Simulation summary

| compound | case | method | remark | result |
|---|---|---|---|---|
| elementary step CH₃C* + O* → CH₂C* + OH* on Ni(111) | - | harmonic transition-state theory on rev-vdW-DF2 | this method missed its lab check on barriers | log10 of the forward rate constant in s⁻¹ (200 °C, per site at unit coverages) 0.2; log10 of the forward rate constant in s⁻¹ (300 °C, per site at unit coverages) 2.4; log10 of the forward rate constant in s⁻¹ (400 °C, per site at unit coverages) 3.9; log10 of the backward rate constant in s⁻¹ (300 °C, per site at unit coverages) 6.4 |
| the reaction Ru(tmm)(CO)3* + O* → Ru(CH2C(CH)CH2)(CO)3* + OH* on Ru(10-15) | tmm: trimethylenemethane | harmonic transition-state theory on rev-vdW-DF2 | this method missed its lab check on barriers; a lower path, on which other bonds change too, may exist; only an estimate, as no saddle converged | log10 of the forward rate constant in s⁻¹ (200 °C, per site at unit coverages) -2.6; log10 of the forward rate constant in s⁻¹ (300 °C, per site at unit coverages) 0.2; log10 of the forward rate constant in s⁻¹ (400 °C, per site at unit coverages) 2.1; log10 of the backward rate constant in s⁻¹ (300 °C, per site at unit coverages) -3.0 |
| reaction MoH2(cyclo[C(CHCH3)CHCHCHCH])(EtCp)* → MoH2(EtCp)* + cyclo[C(CHCH3)CHCHCHCH]* on Mo(110) | - | harmonic transition-state theory on optB88-vdW//rev-vdW-DF2 | the same calculation in rev-vdW-DF2 missed its lab check on barriers | log10 of the forward rate constant in s⁻¹ (200 °C) 11.0; log10 of the forward rate constant in s⁻¹ (300 °C) 11.4; log10 of the forward rate constant in s⁻¹ (400 °C) 11.6; log10 of the backward rate constant in s⁻¹ (300 °C, per site at unit coverages) 7.6 |
| the reaction C2* → 2 C* on Si-terminated hexagonal MoSi2(10-11) | - | harmonic transition-state theory on r2SCAN+rVV10//rev-vdW-DF2 | the same calculation in rev-vdW-DF2 missed its lab check on barriers; the surface itself rearranges; a lower path, on which other bonds change too, may exist | log10 of the forward rate constant in s⁻¹ (200 °C) -9.9; log10 of the forward rate constant in s⁻¹ (300 °C) -5.8; log10 of the forward rate constant in s⁻¹ (400 °C) -2.9; log10 of the backward rate constant in s⁻¹ (300 °C, per site at unit coverages) -12.7 |